Formula  Space group  Functional  Result
BaAg4Sn6  P-6m2  r2SCAN  average QTAIM atomic volume of Ba 29.5 Å^3; average QTAIM atomic volume of Ag 22.0 Å^3; average QTAIM atomic volume of Sn 26.6 Å^3
GaRu5Sc2B2  P4/mbm, No. 127  r2SCAN  width of the photon-energy range with hyperbolic dispersion 0.00 eV; avg. Im ε_inter for λ from 800 to 2500 nm 41
IrCaP  P2_13, No. 198  r2SCAN  electronic DOS at the Fermi energy 0.19 per eV per atom
Pd3Rh2Fe4  P-3m1, No. 164  r2SCAN  logarithmic derivative of the magnetic moment with respect to volume 0.30; bulk modulus 189 GPa